Within rev-vdW-DF2//r2SCAN+rVV10, the reaction HfCl3* → HfCl2* + Cl* (further dissociation; following HfCl4 → HfCl3* + Cl*; the grafted Hf is bonded to one N of the surface) on bare TiN(100) (1.16 nm² cell) (remark: not checked against measurements; a lower path may exist) is found to have a reverse activation energy of 0.14 eV.

Within r2SCAN+rVV10, TiO₂ (anatase, 8 f.u.) with La on 2 of the Ti sites and 2 Li in interstitial positions (lowest-energy configuration found, relaxed to zero stress, space group P1̄) (remark: not checked against measurements; the anatase cell is partly reconstructed) is found to have a shortest lattice parameter of 3.759 Å, an intermediate unit-cell length of 3.845 Å, a longest cell parameter of 11.201 Å, a volume per f.u. of 39.60 Å³ and a maximum deviation of the atoms from their ideal crystallographic positions of 1.27 Å.

Within PBEsol (partly with r2SCAN force constants) + T-matrix and Boltzmann transport, Zr on B's site in cubic BAs [F-43m] (charge +1, Zr relaxed off the site, no free-carrier scattering, 1e20 defects/cm³) (remark: the same calculation in r2SCAN missed its lab check on dopants that give free carriers; from a small supercell, whose images affect the defect strongly) is found to have an average defect scattering rate of 1.5 THz phonons from mass contrast alone of 0.35 ns⁻¹, an average defect scattering rate of 2 THz phonons from mass contrast alone of 1.4 ns⁻¹, an average defect scattering rate of 3 THz phonons from mass contrast alone of 16 ns⁻¹, an average defect scattering rate of 4 THz phonons from mass contrast alone of 76 ns⁻¹, an average defect scattering rate of 6 THz phonons from mass contrast alone of 25 ns⁻¹ and an average defect scattering rate of 8 THz phonons from mass contrast alone of 22 ns⁻¹.

An N atom (in F2N; bonded to 2 F, and to Si of the surface) of reacted NF3 (split into F2N (on Si) and F (on Si)) on Si(111), with one H on each top Si atom (coverage 0.87 per nm²) was studied in HSE06 ΔSCF on r2SCAN+rVV10 geometries (remark: not checked against measurements; other products may be lower; less sure, as electrons probably drifted into a level that the hole pulls down), where its ΔBE(N 1s) vs. gas-phase NF₃ (reference N bonded to 3 F) equals -7.72 eV.

the dissociative attachment process e + SiCl₃(O₂CH) → Cl + SiCl₂(O₂CH)⁻ in the gas phase was studied in r2SCAN-D4//ωB97X-D3(BJ) (remark: not checked against measurements), where its Eth (thermochemical, 0 K) equals 1.83 eV.

a 4-atom Sn cluster on Ti(0001) (unreacted with the surface) was studied in r2SCAN+rVV10 (remark: this method missed its lab check; the slab's magnetism may be an artefact), where its energy of the heaped or upright form less the flat-lying form equals 0.52 eV.

A Zrᵢ center in m-ZrO₂ (charge +3, spin 1/2, about C1 symmetry, nucleus: O with 3 Zr at 2.01 to 2.10 Å, 4.0 Å from the atom with the most spin) was studied in r2SCAN on HSE06 geometries (remark: in a test radical the isotropic part was over 25% off the all-electron value), where its isotropic ¹⁷O hyperfine constant A_iso equals -2.32 MHz and its ¹⁷O dipolar hyperfine coupling T (A∥ = a_iso + 2T) equals -2.79 MHz.

Within r²SCAN, an O atom (neighbours Ga at 1.93 Å (which has 4 O), In at 2.25 Å (6 O), Zn at 2.25 Å (5 O), In at 2.32 Å (5 O), In at 2.55 Å (6 O); 2.96 Å from the defect) at an O vacancy (charge +1; the missing O was bonded to 1 In, 1 Ga and 1 Zn; nearest metals In at 2.2 Å, Ga at 2.5 Å, Zn at 2.6 Å, Zn at 2.7 Å and In at 3.4 Å) in amorphous In-Ga-Zn-O (In:Ga:Zn = 3:2:1) (remark: not checked against measurements; a learned potential made the glass; it may ionize in a larger cell; this form is never the stable one in HSE06) is found to have a ¹⁷O isotropic hyperfine coupling constant of -110 MHz, a smallest-magnitude principal value of the ¹⁷O hyperfine tensor of -106 MHz, an intermediate-magnitude principal component of the oxygen-17 hyperfine interaction of -107 MHz and a largest-magnitude principal value of the ¹⁷O hyperfine tensor of -118 MHz.

Within ωB97X-D3(BJ), gaseous AlHMe2⁻ (doublet, anion of: hydridodimethylaluminium (DMAH)) (remark: the ion is at best metastable) is found to have a Hirshfeld atomic charge of Al of -0.03 e, a Hirshfeld charge on the terminal H atom bonded to the central Al of -0.24 e, a stockholder (Hirshfeld) charge on each methyl ligand of -0.36 e, a Hirshfeld spin population on the Al atom of 0.79, a Hirshfeld spin density on the terminal H of the central Al atom of 0.04 and a spin population (Hirshfeld) of each Me ligand of 0.08.

The reaction Si-CH3 + HF → Si-F + CH4 of one molecule with one Si-CH3 bond in hydrogenated a-SiC containing 42 atom % H (Si₄₀C₄₄H₆₀ supercell) (at one 1.89 Å bond picked for a low product, with the attacked Si bonded to 4 C, and the leaving C to 3 H and 1 Si at angles of 104°, 109° and 122° to the bond) was studied in r2SCAN+rVV10 (remark: not checked against measurements; the glass is a bond-switching model), where its ΔE(free molecule + empty glass → pre-reaction complex) equals -0.45 eV.

The reaction FC6H4NH2 → C6H5FN* + H* (by N-H scission) on OH-terminated amorphous Al₂O₃ (7.2 OH nm⁻²) (1.11 nm² surface unit cell) was studied in ωB97M-V//r2SCAN+rVV10 (remark: not checked against measurements; one patch of a glass that a learned potential made; the slab has a lower form), where its energy change of reaction from isolated reactants to adsorbed products equals -0.54 eV.

Cl_O in amorphous In-Ga-Zn-O (In:Ga:Zn = 1:1:2) (at an O site originally bonded to In at 2.04 Å, Zn at 2.07 Å, Zn at 2.10 Å, In at 2.17 Å, Fermi level at the conduction band minimum, against ½Cl2 and ½O2) was studied in DD-PBE0 (remark: a learned potential made the glass; not checked against measurements; one site in one model; includes a lasting rearrangement of the glass), where its charged-state formation energy (q = +1) equals 1.21 eV and its charged-state formation energy (q = -1) equals 1.19 eV.

Within HSE06 on r2SCAN geometries, an In atom (neighbours O at 2.02, 2.03, 2.08, 2.29 and 2.44 Å; nearest metal In at 3.17 Å; 4.91 Å from the defect) at an O vacancy (charge +1; the missing O was bonded to 2 In, 1 Ga and 1 Zn; nearest metals In at 1.9 Å, Zn at 2.3 Å, In at 2.8 Å, Ga at 3.3 Å and Ga at 3.4 Å) in amorphous InGaZnO₄ quenched at 270 K/ps (remark: not checked against measurements; a learned potential made the glass; it may ionize in a larger cell; this method's Ga and In couplings were 30 to 70% too small in two measured radicals; the isotropic part lacks core polarization; this form is never the stable one in HSE06) is found to have an A_iso(¹¹⁵In) of 138 MHz, an A_min(¹¹⁵In) (hyperfine principal value of smallest magnitude) of 135 MHz, a ¹¹⁵In HFCC (intermediate-magnitude principal component) of 135 MHz and an A_max(¹¹⁵In) (hyperfine principal value of largest magnitude) of 143 MHz.

Within HSE06+rVV10 on r2SCAN+rVV10 geometries, one Cr atom on free-standing monolayer h-BN with a single B vacancy, at 6% biaxial tension (remark: the same calculation in r2SCAN+rVV10 missed its lab check) is found to have an adsorption energy at the most stable site, relative to the isolated atom (positive = bound) of 9.18 eV, an energy at the penetration transition state, referenced to the free atom of -8.84 eV, a most favourable site energy, adatom on the perfect sheet taken as zero of -8.95 eV and an energy difference between the penetration transition state and an adatom on the pristine sheet, positive if the transition state is higher of -8.61 eV.

Within GGA-PBEsol, the bcc W(110) / Al-terminated θ-CuAl2(110) junction (layers listed bottom to top, 11:4 commensurate supercell, up to 2.3% strain, close-packed directions misaligned by 13° between successive crystals) (remark: the same calculation in r2SCAN missed its lab check; an idealized interface; a lower structure may exist) is found to have a Wad (CuAl₂ on W) of 3.74 J m-2.

Within RPBE//rev-vdW-DF2, Ru(0001): cyclo[C(CH₂CH₃)(O)CHCHCHCHCH]* → cyclo[C(CH₂CH₃)(O)CHCCHCHCH]* + H* (remark: not checked against measurements) is found to have an energy change of the surface reaction, each species adsorbed on its own of 0.36 eV.